Si15C17 (space group P-42m), (110) surface plane by r²SCAN → surface energy 3.14 J/m²
Cs3Ga2Mo3Te7 (space group C2/m) by r2SCAN+rVV10 → mean surface energy of the equilibrium shape 0.28 J/m², share of the equilibrium shape on its main form of face 34 %, flatness of the equilibrium shape 1.23, elongation of the equilibrium shape 1.94, sphericity of the equilibrium shape 0.87, formation energy of a 5 nm particle -0.615 eV per atom
Ni3IrAs4S4 (space group P1) by OFR2 → density 7.17 g/cm³, states at Fermi level 0.62 per eV per atom
LuAu3Sc2O6 (space group P63/mcm), (21-30) surface by r²SCAN → surface energy 0.94 J/m²